Calculations on the neutral point defect V_{Ir} (4-fold site) in Y2Ir3PtSi4 (yttrium iridium platinum silicide) (space group P-4m2, #115) (30 atoms per supercell, pure elements as reference) with MACE-MPA-0 (machine-learned potential) yield an energy of formation of 2.18 eV.
With PBEsol, we obtain for the Y-Ta-Al compound YTaAl (space group P4/nmm, #129) a lowest ω_opt(Γ) (< 0 if imaginary) of 106.1 1/cm.
With OFR2, we obtain for the point defect S_{N} (next to 1 Hf, 3 Nb and 2 Zr) in HfZrNb2N4 (hafnium zirconium niobium nitride) (space group P-1, #2) (1 of 16 replaced) an electronic DOS in a window of about ±0.4 eV centered on the Fermi energy of 0.269 states/eV per atom.
Calculations on the (100) surface of MgSc2Pt2 (space group P4/mbm) (11.2 Å film) with PET-OMAD-S (machine-learned potential) yield a surface energy σ of 1.52 J m⁻².
Calculations on the (010) surface of ScAgF4 (space group P21/c) (10.3 Å film) with r2SCAN yield an electron affinity χ of 3.95 eV.
Calculations on the point defect Cd_{Tl} (site 1 of 2) in KNaTl2Br4 (potassium sodium thallium bromide) (space group P2/m, #10) (1 of 8 replaced) with B3PW91 yield a theoretical HOMO-LUMO gap of 1.692 eV, a total spin moment ms of the cell of 1 μ_B and a maximum local spin moment of 0.336 μ_B.
Calculations on MgCd3SeTe3 (space group P3m1, #156) with HSE06 yield a theoretical band gap Eg of 1.40 eV.
Calculations on the (10-10) surface of LaVN2 (space group P3121) (16.0 Å film) with PET-OMat-S (machine-learned potential) yield a surface energy σ of 1.24 J m⁻².
Calculations on the neutral point defect Fr_{Rb} in Fr2RbBiF6 (francium rubidium bismuth fluoride) (space group Fm-3m, #225) (40 atoms per supercell, pure elements as reference) with PET-MAD-S 1.6 (machine-learned potential) yield an energy of formation of 1.01 eV.
With r2SCAN, we obtain for the neutral point defect Ca_{i} in Ca-Rh-Ni-Ga compound Ca2Rh3NiGa4 (space group P-4m2, #115) (30-atom host supercell) a maximum atomic displacement in the host lattice of 1.229 Å.
With GAM, we obtain for the point defect P_{Se} in Hf6PtSe2 (hafnium platinum selenide) (space group P31m, #157) (1 of 12 replaced) (remark: doubtful: it includes the strain energy of another functional's geometry) an energy of substitution of -1.25 eV.
With r2SCAN, we obtain for a neutral Pt-on-Zn antisite (site 2 of 2) in NbPt12Zn3 (space group P4/mmm) (32-atom cell) a mean outward displacement of first-shell atoms from the defect site of 0.021 Å and a maximum atomic displacement in the host lattice of 0.040 Å.
Calculations on the point defect Co_{Ni} (next to 8 Ni and 4 Ti) in Ti-Ni compound Ti3Ni13 (space group P-6m2, #187) (1 of 39 replaced) with optPBE-vdW yield an electronic DOS in a window of about ±0.4 eV centered on the Fermi energy of 1.095 states/eV per atom, a DOS spin polarization near EF of -18.67 %, a total spin moment ms of the cell of 5.942 μ_B and a maximum local spin moment of 0.563 μ_B.
Calculations on a (110) slab of Ti-Ru compound Ti3Ru (space group Fm-3m, #225) (8.8 Å thick film) with r2SCAN yield a surface energy σ of 2.08 J m⁻².
With r2SCAN, we obtain for the (100) surface of BaH2TeO2F4 (space group Pmn21) (16.4 Å film) a surface energy σ of 0.22 J m⁻².
With LDA, we obtain for the (010) surface of CaBiO2Cl (space group P21/m) (8.2 Å film) an ionization energy of 6.26 eV.